According to r2SCAN+rVV10, the reaction Si-H + H2S → Si-SH + H2 of one molecule with one Si-H bond in a-SiC:H (42 at.% H, Si₄₀C₄₄H₆₀) (at one 1.5 Å bond picked for a low transition state, with the attacked Si bonded to 1 H and 3 C, and the leaving H to 1 Si, with the molecule beside it, before it reacts) (remark: the glass is a bond-switching model) has a Si–H distance for the scissile bond (attacked to departing atom) of 1.49 Å, a distance of the molecule's sulfur atom from the attacked silicon atom of 3.40 Å, a distance between the S of the molecule and the transferred H of 1.34 Å and a distance of the transferred hydrogen atom from the leaving hydrogen atom of 2.18 Å.